hafnon (HfSiO4), Si_{Hf}–Y_{Hf} pair, charge 0, spin 1/2, about Cs symmetry, nucleus: O with 1 Si at 1.70 Å and 1 Y at 2.50 Å, with the most spin by r²SCAN on HSE06 geometries (remark: a lower, rearranged state exists) -> ¹⁷O NQCC -12.5 MHz, Voronoi spin population of the atom 0.761 electrons
monoclinic HfO2 (space group P21/c), S on O's site next to Sn on Hf's site, charge -1, spin 1/2, on the O site with 3 Hf at a mean 2.08 Å, about C1 symmetry, nucleus: O with 3 Hf at 2.07 to 2.12 Å, 5.01 Å from the atom with the most spin by r²SCAN on HSE06 geometries (remark: this charge is never the stable one; the sign means little, as η is near 1) -> ¹⁷O NQCC 1.17 MHz
monoclinic ZrO2 (space group P21/c), F on O's site next to Si on Zr's site, charge 0, spin 1/2, on the O site with 4 Zr at a mean 2.21 Å, about C1 symmetry, nucleus: O with 3 Zr at 2.08 to 2.18 Å, 2.67 Å from the atom with the most spin by r²SCAN on HSE06 geometries (remark: this charge is never the stable one) -> ¹⁷O NQCC 0.80 MHz, Voronoi spin population of the atom 0.037 electrons
rutile GeO2 (space group #136), Al_{Ge}–Ga_{Ge} pair, charge 0, spin 1, about Cs symmetry, nucleus: O with 3 Ge at 1.89 to 1.90 Å, 4.91 Å from the atom with the most spin, mean of 2 alike by r²SCAN on HSE06 geometries -> ¹⁷O NQCC 7.12 MHz, Voronoi spin population of the atom 0.041 electrons
rutile TiO2 (space group P42/mnm), F on O's site next to Mg on Ti's site, charge 0, spin 1/2, about C1 symmetry, nucleus: O with 3 Ti at 1.93 to 2.06 Å, 2.69 Å from the atom with the most spin, mean of 2 alike by r²SCAN on HSE06 geometries (remark: this charge is never the stable one) -> ¹⁷O NQCC 1.48 MHz, Voronoi spin population of the atom 0.046 electrons
alpha-Al2O3, Ge_{Al}–O_{i} pair, charge 0, spin 1/2, about C1 symmetry, nucleus: O with 3 Al at 1.83 to 2.03 Å and 1 Ge at 1.88 Å, 3.89 Å from the atom with the most spin by DD-PBE0 on HSE06 geometries (remark: this charge is never the stable one; the sign means little, as η is near 1) -> ¹⁷O NQCC -3.68 MHz
HfZrO4 (space group #7), La_{Hf}–Ti_{Hf} pair, polar orthorhombic phase, Hf and Zr in alternate (001) planes, charge 0, spin 1/2, about C1 symmetry, nucleus: O with 1 Ti at 1.86 Å, 1 Zr at 2.24 Å and 1 La at 2.60 Å, 2.23 Å from the atom with the most spin by r²SCAN on HSE06 geometries (remark: a lower, rearranged state exists) -> ¹⁷O NQCC -4.96 MHz, Voronoi spin population of the atom 0.352 electrons
cubic Y2O3 (space group Ia-3), Ge on Y's site next to a vacancy of O, charge 0, spin 1/2, on the Y site with 6 O at a mean 2.28 Å, about C1 symmetry, nucleus: O with 1 Ge at 1.92 Å and 3 Y at 2.32 to 2.43 Å, 1.92 Å from the atom with the most spin by r²SCAN on HSE06 geometries (remark: this charge is never the stable one) -> ¹⁷O NQCC -3.01 MHz, Voronoi spin population of the atom 0.044 electrons